Computed values

| compound | space group | functional | remark | B/G | v_l [km/s] | shear sound velocity [km/s] | mean sound speed [km/s] | Θ_D [K] | minimum lattice thermal conductivity [W/(m·K)] |
|---|---|---|---|---|---|---|---|---|---|
| ordered ScGa0.8Al0.2 | P4/mmm, #123 | r2SCAN | metallic, and in good metals electrons carry most of the heat | 2.26 | 5.29 | 2.79 | 3.12 | 350 | 0.86 |
| BaBiHMg | P3m1, #156 | r2SCAN+rVV10 | - | 1.40 | 3.40 | 2.06 | 2.27 | 227 | 0.47 |
| Ta4WMo5 | P4/mmm | r2SCAN | metallic, and in good metals electrons carry most of the heat | 2.59 | 5.23 | 2.64 | 2.96 | 346 | 0.90 |
| AlAs2KO7 | P-1, #2 | r2SCAN | - | 1.32 | 5.63 | 3.46 | 3.81 | 478 | 1.2 |
| BCuPt2 | Cmcm, #63 | r2SCAN | metallic, and in good metals electrons carry most of the heat | 3.73 | 4.52 | 2.01 | 2.26 | 291 | 0.89 |
| BLaMn2Si2 | P4/mmm, #123 | r2SCAN | metallic, and in good metals electrons carry most of the heat | 1.26 | 6.39 | 3.97 | 4.37 | 520 | 1.3 |
| FeHf2Pd | P4/mmm, #123 | r2SCAN | metallic, and in good metals electrons carry most of the heat | 2.80 | 4.22 | 2.08 | 2.33 | 270 | 0.71 |
| CFe3Ga | R-3m, #166 | r2SCAN | metallic, and in good metals electrons carry most of the heat | 2.01 | 5.99 | 3.28 | 3.65 | 485 | 1.4 |